tetragonal hafnium(IV) silicate (I41/amd), Ge_{Hf} defect, charge -2, atom: O with 1 Si at 1.60 Å and 1 Hf at 2.12 Å, 2.2 Å from the defect / DFT (r2SCAN) / ground-state partial charge on oxygen from Bader analysis: -1.49 e / O Bader charge variation ΔQ with respect to the perfect lattice: 0.00 e
bond-breaking step that turns adsorbed CH3NCH2 into adsorbed CH2NCH2 plus hydrogen adatom on N/Ti-terminated TiN(100) / RPBE//rev-vdW-DF2 / transition-state energy relative to the adsorbed reactant: 1.12 eV / apparent activation barrier, referenced to the gas-phase reactant: 0.84 eV
gas-phase reaction HfI4 + SiH(OSiH3)3 → Hf(Si(OSiH3)3)I3 + HI, second reactant: a molecular model of a hydride; surface modeled: silica / ωB97X-D3(BJ) (remark: another of the model's groups binds in the highest saddle, which may lie too low) / entropy of activation at 298 K and 1 bar (singlet pathway, from separated reactants): -184.0 J/(mol K) / ZPE contribution to ΔH‡ relative to the separated reactants on the singlet surface: -6.8 kJ/mol
amorphous Si3N4 with 4.3 NH2 and 4.3 NH per nm², inhibitor layer of methanethiol (bound by MeSH + NH2* → CH3S* + NH3), 1.16 nm² cell / ωB97M-V//r2SCAN+rVV10 (remark: r2SCAN+rVV10 missed its lab check on layers' densities and losses; one patch of a glass that a learned potential made; the slab has a lower form; this layer may not form) / ΔE_rxn per added molecule, 0 → 0.9 nm⁻²: -0.22 eV / ΔE_rxn per added molecule, 0.9 → 1.7 nm⁻²: -0.17 eV / ΔE_rxn per added molecule, 1.7 → 2.6 nm⁻²: -0.07 eV / ΔE_rxn per added molecule, 2.6 → 3.4 nm⁻²: 0.05 eV / ΔE_rxn per added molecule, 3.4 → 4.3 nm⁻²: 0.51 eV
third transition state in the aqueous oxidation of the Ge-Si bond of Ge(SiH3)(OH)2-SiH3 (a cluster model of SiGe) by H2O2, 2 further explicit waters, etchant at 1 mol/L, multistep oxidation; at this point: Ge-O forms, Ge-Si breaks, O-O breaks and 3 H transfers / B3LYP-D4/C-PCM / length of the Ge–Si bond to the leaving group: 2.777 Å / magnitude of the imaginary vibrational frequency: 291 cm-1 / Ge···O distance for the bond being formed: 2.558 Å / attack angle relative to the bond to the leaving group: 37 °
WOCl4* + Si* -> WOCl3* + SiCl* on W (110) / RPBE//rev-vdW-DF2 (remark: the barrier may be far too high, as the path may not begin at the reactant's lowest pose) / Ea relative to separately adsorbed reactants: 0.67 eV
gas-phase dissociation i-C3F7CN⁻ (much stretched) → i-C3F7⁻ + CN, parent molecule: heptafluoroisobutyronitrile / ωB97M-V//ωB97X-D3(BJ) (remark: not checked against measurements) / ΔE_diss(0 K): 3.57 eV
gas-phase reaction between TaCl5 and SiH2 yielding the insertion product Ta(SiH2Cl)Cl4 / ωB97M-V//ωB97X-D3(BJ) (remark: this method missed its lab check on transition metals' reaction enthalpies; the bond is only partly broken in the product) / enthalpy change from reactants to products at 298 K: -198.2 kJ/mol / Gibbs free energy of the products relative to the reactants at 100 °C and 1 bar: -141.3 kJ/mol / Gibbs free energy of the products relative to the reactants at 200 °C and 1 bar: -126.0 kJ/mol / Gibbs free energy of the products relative to the reactants at 300 °C and 1 bar: -110.9 kJ/mol / Gibbs free energy of the products relative to the reactants at 400 °C and 1 bar: -95.8 kJ/mol